First-principles data

At the r²SCAN level, an O atom (bonded to 2 In and 1 Zn; to 3 In and 1 Zn without the defect; 2.78 Å from the defect) at an O vacancy holding one H (charge -1; as H on metal; the missing O was bonded to 3 In and 1 Zn; nearest metals Ga at 1.6 Å, In at 1.7 Å, In at 2.4 Å, Zn at 3.0 Å and In at 3.6 Å) in amorphous In-Ga-Zn-O (In:Ga:Zn = 2:1:1) (remark: such values missed their lab check; a learned potential made the glass; metals trap two of the electrons, and in HSE06 such forms are almost never as stable as charge +1) shows a quadrupole coupling C_Q of ¹⁷O of 4.78 MHz and a field-gradient asymmetry η of 0.34.